r2SCAN gives SiC (polytype 3C, space group F-43m, dopant Bi, C-site dopant occupancy 3.7%, concentration 1.8×10²¹ cm⁻³) (periodically repeated neutral impurity with -43m point symmetry, at the pure host's r2SCAN lattice constants) (remark: not checked against measurements) a mean Bi nearest-neighbour bond length of 2.318 Å, a displacement of the Bi atom from its ideal lattice site of 0.00 Å and an average distance from the original host atom to its nearest neighbors before substitution of 1.887 Å. r2SCAN predicts that P-site-doped InP (F-43m) with 3.1×10²⁰ Bi atoms per cm³ (1.56% of that sublattice) (ordered array of neutral impurities with -43m local symmetry, at the pure host's r2SCAN+rVV10 lattice parameters) (remark: not checked against measurements) has a mean Bi nearest-neighbour bond length of 2.785 Å, a displacement of the Bi atom from its ideal lattice site of 0.00 Å and an average distance from the original host atom to its nearest neighbors before substitution of 2.549 Å.